Computed values

According to r2SCAN, intermetallic ScAg₂Zn₆ (Immm) has a width of the hyperbolic region of 0.00 eV and a ⟨ε_2^inter⟩ (800–2500 nm) of 52.

At the r2SCAN level, titanium tantalum boride (TiTaB₄) (I4̄m2) shows a width of the hyperbolic region of 0.00 eV and a ⟨ε_2^inter⟩ (800–2500 nm) of 43.

According to r2SCAN, intermetallic Y₄MgAg₅ (P4/mmm) has a width of the hyperbolic region of 0.00 eV and a ⟨ε_2^inter⟩ (800–2500 nm) of 29.

At the r2SCAN level, Pd₄Sr₂GeSb₃ (P4̄m2) shows a width of the hyperbolic region of 0.00 eV and a ⟨ε_2^inter⟩ (800–2500 nm) of 30.